We ran RPBE//rev-vdW-DF2 on the surface reaction Al(CH3)I2_ads → AlI2_ads + CH3_ads over Mo(111) (remark: this method puts whole depositions too far uphill) and found that its reaction energy (each species adsorbed separately) is 0.06 eV.
When the reaction Ti(CH3CH(CH3)O)(NH2)* → Ti(CH3CH(CH3)OH)(NH)* on N/Ti-terminated TiN(100) is calculated with r2SCAN+rVV10//rev-vdW-DF2 (remark: this method puts whole depositions too far uphill), the reaction energy (each species adsorbed separately) is 2.00 eV.
We ran ωB97M-V//r2SCAN+rVV10 on the reaction [C6H6N]* + HfI4 → I* + [C6H6N]HfI3 at a full inhibitor layer of aniline (bound by aniline + OH* → C6H6N* + H2O; 4.2 per nm²) on amorphous HfO2 with 6.7 OH per nm² (1.19 nm² cell) (remark: not checked against measurements; one patch of a glass that a learned potential made) and found that its reaction energy (from the separated reactants to the adsorbed products) is -0.79 eV and its reaction energy (from the separated reactants to the separated products) is 0.20 eV.
We ran r2SCAN+rVV10//rev-vdW-DF2 on the reaction CH2CHCH2* + O* → CH2CCH2* + OH* on Ru(0001) (remark: not checked against measurements) and found that its reaction energy (each species adsorbed separately) is 0.71 eV.
When the reaction Ta(NH2)I2* + H* → Ta(NH2)I* + HI* on N-terminated ε-TaN(10-11) is calculated with optB88-vdW//rev-vdW-DF2 (remark: this method puts whole depositions too far uphill), the reaction energy (each species adsorbed separately) is 2.07 eV.
When the reaction [CHO2]* + MoO2Cl2 → Cl* + [CHO2]MoO2Cl at a full inhibitor layer of HCOOH (bound by HCOOH + NH2* → CHO2* + NH3; 4.3 per nm²), less one molecule per cell, on a-Si3N4 with 4.3 NH2/nm² and 4.3 NH/nm² (1.16 nm² periodic slab model) is calculated with HSE06-D3(BJ)//r2SCAN+rVV10 (remark: not checked against measurements; its edge-sharing tetrahedra may be unusually reactive; one patch of a glass that a learned potential made; the slab has a lower form), the reaction energy (from the separated reactants to the adsorbed products) is -0.26 eV.
When Mo(NH2)F5* → Mo(HF)(NH)F4* on the Mo/N-terminated β-Mo2N(001) surface is calculated with optB88-vdW//rev-vdW-DF2 (remark: this method puts whole depositions too far uphill; a bond is so stretched that an adsorbate may be little more than its pieces), the reaction energy (each species adsorbed separately) is 1.20 eV.
We ran optB88-vdW//r2SCAN+rVV10 on the reaction iPrOH → OiPr* + H* (by O-H scission, opening one of the surface's Si-O bonds; iPrOH = isopropanol) on methylated amorphous SiO2 (a model of SiOCH), with 2.8 Si-CH3 and 1.4 OH per nm² (1.45 nm² cell) (remark: not checked against measurements; one patch of a glass that a learned potential made; the slab may have a lower form) and found that its reaction energy (from the separated reactants to the adsorbed products) is -0.27 eV.
We ran rev-vdW-DF2 on c-[CCHCHCCHCH]* → CHCHCCHCHC* on W(110) (remark: not checked against measurements) and found that its reaction energy (each species adsorbed separately) is -1.43 eV.
We ran optB88-vdW//rev-vdW-DF2 on 1,3-cyclohexadiene dissociation (C6H8* → cyclo-CCHCH2CH2CHCH* + H*) on Co(0001) (chd: 1,3-cyclohexadiene) (remark: not checked against measurements) and found that its reaction energy (each species adsorbed separately) is 0.22 eV.
When the reaction Cl* + H* → HCl(g) (recombinative desorption) at neighbouring atoms of two dimers in one row (Ge-Cl and Ge-H) on Ge (001) (2x1, otherwise H-covered, dimer partner of first atom: 1 Sn) (2.56 nm² simulation cell) is calculated with HSE06-D3(BJ)//r2SCAN+rVV10 (remark: not checked against measurements), the reaction energy (to the separated products) is 2.28 eV.
We ran HSE06-D3(BJ)//r2SCAN+rVV10 on the reaction MoCp2H2 → MoH(C5H5)2* + H* (MoCp2H2 = bis(cyclopentadienyl)dihydridomolybdenum) on hydroxylated m-ZrO2(-111) with 4.5 × 10¹⁴ bridging OH/cm² (1.33 nm² periodic slab model) (remark: not checked against measurements) and found that its reaction energy (from the separated reactants to the adsorbed products, with the surface annealed) is -0.26 eV.
When dissociation of adsorbed CH3CH2CH into adsorbed CH3CH2C and an adsorbed H atom on Si-terminated IrSi(011) (axes b < a < c) is calculated with RPBE//rev-vdW-DF2 (remark: not checked against measurements), the reaction energy (each species adsorbed separately) is 0.46 eV.
When the reaction NH2* + O* → NH* + OH* on Pt(111) is calculated with optB88-vdW//rev-vdW-DF2 (remark: not checked against measurements), the reaction energy (each species adsorbed separately) is -0.05 eV.
When the reaction WF6 → WF5* + F* at a full inhibitor layer of aniline (bound by aniline + OH* → C6H6N* + H2O; 4.5 per nm²) on amorphous Al2O3 with 7.2×10¹⁴ OH/cm² (1.11 nm² periodic slab model) is calculated with HSE06-D3(BJ)//r2SCAN+rVV10 (remark: not checked against measurements; one patch of a glass that a learned potential made; the slab has a lower form), the reaction energy (from the separated reactants to the adsorbed products) is 2.21 eV.
We ran r2SCAN+rVV10//rev-vdW-DF2 on AlH(hfac)* dissociation to AlH* + hfac* on the (111) face of iridium (hfac: hexafluoroacetylacetonate) (remark: this method puts whole depositions too far uphill; a bond is so stretched that an adsorbate may be little more than its pieces) and found that its reaction energy (each species adsorbed separately) is 1.46 eV.
When the reaction Al(CH3)* + H* → Al* + CH4* on Al-terminated θ-CuAl2(001) is calculated with r2SCAN+rVV10//rev-vdW-DF2 (remark: this method puts whole depositions too far uphill), the reaction energy (each species adsorbed separately) is -0.33 eV.
We ran RPBE//r2SCAN+rVV10 on the reaction GeH4(g) → GeH3* + H* (dissociative adsorption; GeH3 goes to the Ge atom and H to the Si atom) at the two atoms of one dimer (bare Si and bare Ge) on clean Si0.75Ge0.25(001)-(2×1) at the in-plane lattice constant of Si (−1.0% strain) (2.36 nm² simulation cell) (remark: not checked against measurements; one random arrangement of the alloy; other bonds change too; the product isn't quite the equation's) and found that its reaction energy (from the separated reactants to the product) is -1.23 eV.
We ran rev-vdW-DF2 on the formation of SiClN(CH3)2* and an adsorbed chlorine atom from SiCl2N(CH3)2* on silicon-terminated C49-type TiSi2(021) (Miller indices for a < c < b) (remark: not checked against measurements) and found that its reaction energy (each species adsorbed separately) is -0.64 eV.
We ran rev-vdW-DF2 on CH3CCHC(CH3)O* dissociation to CH3CCHCCH3* + O* on the RhAl(110) surface exposing both Al and Rh (remark: not checked against measurements) and found that its reaction energy (each species adsorbed separately) is -0.31 eV.
We ran RPBE//rev-vdW-DF2 on bond scission in CHCHCH* to give C2H2* and CH* on the NiSi(111) slab terminated by Ni and Si and precovered with silicon at 13.0 atoms/nm² (periodic surface cell of 1.16 square nanometres) (remark: not checked against measurements) and found that its reaction energy (each species adsorbed separately) is 0.46 eV.
When the reaction NH3* + Cl* → NH2* + HCl* on Ru/Si-terminated CsCl-type RuSi(110) is calculated with RPBE//rev-vdW-DF2 (remark: not checked against measurements), the reaction energy (each species adsorbed separately) is 1.19 eV.
When the reaction N-H* + MoO2Cl2 → N-MoOCl2(OH)* on AlN(0001) with 0.75 ML NH2 + 0.25 ML NH3 on the surface Al atoms (1.00 nm² periodic slab model) is calculated with HSE06-D3(BJ)//r2SCAN+rVV10 (remark: not checked against measurements; other bonds change too; the polar slab has an unscreened field), the reaction energy (from the separated reactants to the adsorbed products, with the surface annealed) is -1.31 eV.
We ran PBE0-D3(BJ) on r2SCAN+rVV10 geometries on the reaction Si-N + NH3 → Si-NH2 + H-N of one molecule with one Si-N bond in SiBCN glass (H atomic fraction 8%, model stoichiometry Si28B24N54C8H10) (scission of a representative 1.75 Å bond, with 4 N around the attacked silicon and 3 Si around the leaving nitrogen, whose other bonds lie 99° and 125° from it) (remark: the same calculation in r2SCAN+rVV10 missed its lab check on reaction energies; the glass is a bond-switching model; this glass's gap and easiest reactions may be those of defects; the attacked bond doesn't fully break; the search may have missed a lower form) and found that its reaction energy (from the free gas and the empty glass, negative if favourable) is 3.62 eV.